PBEsol on r2SCAN geometries gives ruthenium diffusing by the vacancy mechanism in Al1 Os1 in Pm3̄m (on Al's site, paired with a vacancy of Al, rich limits set by the pure elements or spontaneous vacancies, ignoring other compounds) (remark: the same calculation in r2SCAN missed its lab check; an upper bound; diffusion in real samples may be far faster) an activation energy for diffusion including vacancy formation in the osmium-rich limit of 5.99 eV and an activation energy for diffusion including vacancy formation in the aluminum-rich limit of 6.70 eV.
DFT-r2SCAN gives germanium diffusing by the vacancy mechanism in MoP (molybdenum phosphide) in P6̄m2 (on P's site, paired with a vacancy of P, rich limits set by the pure elements or spontaneous vacancies, ignoring other compounds) (remark: this method missed its lab check; diffusion in real samples may be far faster) an activation energy for diffusion including vacancy formation in the molybdenum-rich limit of 3.71 eV and an activation energy for diffusion including vacancy formation in the phosphorus-rich limit of 5.13 eV.
PBEsol on r2SCAN geometries predicts that zirconium diffusing by the vacancy mechanism in RhAl (rhodium aluminide) in Pm3̄m (on Al's site, paired with a vacancy of Al, rich limits set by the pure elements or spontaneous vacancies, ignoring other compounds) (remark: the same calculation in r2SCAN missed its lab check; diffusion in real samples may be far faster) has an activation energy for diffusion including vacancy formation in the rhodium-rich limit of 2.29 eV and an activation energy for diffusion including vacancy formation in the aluminum-rich limit of 4.23 eV.
RPBE on r2SCAN geometries predicts that Pd migration by the vacancy mechanism in Ni2Al3 in P-3m1 (on Al's site, paired with a vacancy of Al, rich limits set by the pure elements or spontaneous vacancies, ignoring other compounds) (remark: the same calculation in r2SCAN missed its lab check; diffusion in real samples may be far faster) has an activation energy for diffusion including vacancy formation in the nickel-rich limit of 2.57 eV and an activation energy for diffusion including vacancy formation in the aluminum-rich limit of 3.57 eV.
RPBE on r2SCAN geometries predicts that Ta migration by the vacancy mechanism in W in Pm-3n (on W's site, paired with a vacancy of W) (remark: the same calculation in r2SCAN missed its lab check on differences between solutes) has an activation energy of diffusion with equilibrium vacancies of 6.40 eV and an extrinsic diffusion activation energy (fixed vacancy concentration) of 2.93 eV.
optB86b-vdW on r2SCAN geometries gives In migration by the vacancy mechanism in TiSi in Pnma (on Si's site, paired with a vacancy of Si, axes b < c < a, rich limits set by the pure elements or spontaneous vacancies, ignoring other compounds) (remark: the same calculation in r2SCAN missed its lab check; diffusion in real samples may be far faster) an activation energy for diffusion including vacancy formation in the titanium-rich limit of 4.11 eV and an activation energy for diffusion including vacancy formation in the silicon-rich limit of 5.65 eV.
RPBE on r2SCAN geometries predicts that vanadium diffusing by the vacancy mechanism in Ti₃SiC₂ (titanium silicocarbide) in P6₃/mmc (on Si's site, paired with a vacancy of Si) (remark: the same calculation in r2SCAN missed its lab check; diffusion in real samples may be far faster) has an Ea for diffusion, equilibrium cv, vs. bulk Si of 2.93 eV.
RPBE on r2SCAN geometries predicts that palladium diffusing by the vacancy mechanism in Nb₂N (diniobium nitride) in P3̄1m (on Nb's site, paired with a vacancy of Nb, rich limits set by the pure elements or spontaneous vacancies, ignoring other compounds) (remark: the same calculation in r2SCAN missed its lab check; diffusion in real samples may be far faster) has an activation energy for diffusion including vacancy formation in the niobium-rich limit of 5.39 eV and an activation energy for diffusion including vacancy formation in the nitrogen-rich limit of 4.17 eV.